{"compound": "oP10-chromium tetraboride", "method": "r²SCAN", "energy of formation [eV/atom]": -0.26}
{"compound": "SnGeO4", "space_group": "I41md, #109", "method": "SCAN+rVV10", "remark": "doubtful: it includes the strain energy of another functional's geometry", "energy of formation [eV/atom]": -1.89}
{"compound": "Be2HgZnTe4", "space_group": "P3m1, #156", "method": "GGA-PBEsol", "energy of formation [eV/atom]": -0.24}
{"compound": "MnPt3Ga2", "space_group": "P-3m1, #164", "method": "OFR2", "remark": "not the ground state", "energy of formation [eV/atom]": -0.55}
{"compound": "Ta2Ru3Al", "space_group": "P4/mmm", "method": "HSE", "energy of formation [eV/atom]": -0.75}
{"compound": "Hf2MnVPt4", "space_group": "Cmmm, #65", "method": "r²SCAN", "energy of formation [eV/atom]": -0.89}
{"compound": "AlGa4NPAs3", "space_group": "Cm, #8", "method": "PET-OMat-S (machine-learned potential)", "energy of formation [eV/atom]": -0.30}
{"compound": "TaW4Mo", "space_group": "Cmm2, #35", "method": "SCAN", "remark": "doubtful: it includes the strain energy of another functional's geometry", "energy of formation [eV/atom]": -0.02}
{"compound": "Zr4FePd", "space_group": "P4/mmm, #123", "method": "TM", "remark": "doubtful: it includes the strain energy of another functional's geometry", "energy of formation [eV/atom]": -0.25}
{"compound": "Nb2MoRh", "space_group": "Fm-3m", "method": "PET-OMAD-S (machine-learned potential)", "energy of formation [eV/atom]": -0.22}
{"compound": "YAl2N3", "space_group": "Imm2, #44", "method": "GGA-PBEsol", "energy of formation [eV/atom]": -1.37}
{"compound": "TaZnGa2", "space_group": "P4/mmm, #123", "method": "r2SCAN+rVV10", "energy of formation [eV/atom]": -0.11}
{"compound": "Sc2Zr2Cu", "space_group": "I4/mmm", "method": "HSE", "remark": "doubtful: it includes the strain energy of another functional's geometry", "energy of formation [eV/atom]": -0.06}
{"compound": "MnFe2Co3", "space_group": "P4/mmm, #123", "method": "vdW-DF-C09", "remark": "doubtful: it includes the strain energy of another functional's geometry", "energy of formation [eV/atom]": -0.01}
{"compound": "Pt2IrAg", "space_group": "Pmmm", "method": "MACE-MPA-0 (machine-learned potential)", "energy of formation [eV/atom]": 0.14}
{"compound": "Mg2Cd2Zn2Te5S", "space_group": "C2, #5", "method": "r²SCAN", "energy of formation [eV/atom]": -0.77}
{"compound": "ZrSnTe4", "space_group": "P2/m, #10", "method": "r2SCAN+D3(BJ)", "energy of formation [eV/atom]": -0.56}
{"compound": "LaNiRuSn2", "space_group": "I-4m2, #119", "method": "GGA-PBEsol", "energy of formation [eV/atom]": -0.39}
{"compound": "PdPt2As2", "space_group": "R-3m, #166", "method": "HSE", "energy of formation [eV/atom]": -0.47}
{"compound": "Li5AuCu4", "space_group": "Cmmm, #65", "method": "HSE", "energy of formation [eV/atom]": -0.14}
{"compound": "YAgSSe", "space_group": "P21, #4", "method": "r2SCAN+D3(BJ)-ATM", "energy of formation [eV/atom]": -1.54}
{"compound": "CaLaSe2", "space_group": "P4/mmm", "method": "GGA-PBEsol", "energy of formation [eV/atom]": -2.00}
{"compound": "Ti2Pt2GeC", "space_group": "R3m, #160", "method": "rev-vdW-DF2", "energy of formation [eV/atom]": -0.15}
{"compound": "BaGa2Se2Te2", "space_group": "Cccm, #66", "method": "PBEsol+D3", "remark": "doubtful: it includes the strain energy of another functional's geometry", "energy of formation [eV/atom]": -0.89}
{"compound": "LiAgAl2Se4", "space_group": "I-4, #82", "method": "PET-MAD-S 1.6 (machine-learned potential)", "energy of formation [eV/atom]": -1.01}
{"compound": "Sn3GeSe8", "space_group": "P2/m, #10", "method": "r2SCAN+rVV10", "energy of formation [eV/atom]": -0.36}
{"compound": "Ga2Al2P3Sb", "space_group": "Cm", "method": "PET-OMat-S (machine-learned potential)", "energy of formation [eV/atom]": -0.38}
{"compound": "Sr2Ag6AlGa3", "space_group": "P-6m2, #187", "method": "HSE", "energy of formation [eV/atom]": -0.23}
{"compound": "Cu2NiSiS4", "space_group": "I-42m, #121", "method": "rMS-RPBEl", "remark": "not the ground state; doubtful: it includes the strain energy of another functional's geometry", "energy of formation [eV/atom]": -0.29}
{"compound": "PtZn", "space_group": "P4/nmm", "method": "r2SCAN+SOC", "energy of formation [eV/atom]": -0.35}
{"compound": "Ta5NbIr2Ni4", "space_group": "I4/mmm, #139", "method": "SOGGA", "energy of formation [eV/atom]": -0.29}
{"compound": "Al2In2PAs3", "space_group": "C2/m, #12", "method": "PET-OMat-S (machine-learned potential)", "energy of formation [eV/atom]": -0.10}